formula; symmetry; case; functional; remark; substitution energy [eV]
PdP3; Im-3; Se substituting for P, 1 in 24; SevenNet-0 (machine-learned potential); -; 0.38
K₂Sn₂S₅; C2/c, #15; As incorporated on the S sublattice (site 1 of 3), substitution level 1/20; MACE-MPA-0+D3(BJ) (machine-learned potential); -; 1.63
wurtzite magnesium telluride; -; Rh incorporated on the Mg sublattice, substitution level 1/18; WC; doubtful: it includes the strain energy of another functional's geometry; 3.75
GeSi₇; C2/m, #12; P incorporated on the Ge sublattice, substitution level 1/6; DFT-LDA; doubtful: it includes the strain energy of another functional's geometry; 0.18
Ag₂HgBr₂I₂; C2, #5; Zn incorporated on the Ag sublattice (site 1 of 2), substitution level 1/10; DFT (PBEsol); -; -0.09
Pt2Si; P31m; Zn substituting for Pt (4-fold site), 1 in 18; DFT (r2SCAN); -; 0.99
BaNi₂P₂O₈; R-3, #148; Ge incorporated on the P sublattice, substitution level 1/8; BEEF-vdW; "not the ground state; doubtful: it includes the strain energy of another functional's geometry"; 3.87
Ca₂PdAl₃; P6₃/mmc, #194; Sr incorporated on the Ca sublattice, substitution level 1/12; PET-OMAD-S (machine-learned potential); -; 0.42
Ta₃CN₂; P-6m2, #187; S incorporated on the N sublattice (site 1 of 2), substitution level 1/16; OFR2; doubtful: it includes the strain energy of another functional's geometry; 1.79
layered lithium niobite; -; Na incorporated on the Nb sublattice, substitution level 1/8; MACE-MPA-0 (machine-learned potential); -; 1.63
CuIn; P63/mmc; Ge substituting for In, 1 in 12; N12; doubtful: it includes the strain energy of another functional's geometry; 0.12
Nb₆SnSe₈; P-3, #147; S incorporated on the Se sublattice (6-fold site), substitution level 1/16; DFT (PBEsol); -; -0.65
Sb₆S₂Te₇; C2/m, #12; I incorporated on the Te sublattice (site 2 of 4), substitution level 1/21; PBEsol+D3(BJ); doubtful: it includes the strain energy of another functional's geometry; -0.11
1T-vanadium diselenide; -; Bi incorporated on the Se sublattice, substitution level 1/18; r2SCAN+D3(BJ)-ATM; doubtful: it includes the strain energy of another functional's geometry; 1.14
wurtzite InP; P63mc; As substituting for P, 1 in 18; r2SCAN+SOC; doubtful: it includes the strain energy of another functional's geometry; 0.01
In₅Ga₃P₅Sb₃; P1, #1; Cd incorporated on the Ga sublattice (site 2 of 3), substitution level 1/6; MACE-MPA-0+D3(BJ) (machine-learned potential); -; 0.74